| Formula | Space group | Functional | Result |
|---|---|---|---|
| CuNa₂Sb | P6₃/mmc, no. 194 | rev-vdW-DF2 | volume per atom 23.3 A^3/atom |
| (0001) LaS₂Tl surface | R-3m, no. 166 | r2SCAN+rVV10 | γ_surf 0.30 J m⁻² |
| Zr2Ti2C3 | C2/m | r²SCAN | net spin moment 0.00 μB per atom |
| Br₄Li₂Mg | Fmmm, no. 69 | r2SCAN+rVV10 | bulk modulus K 28 GPa |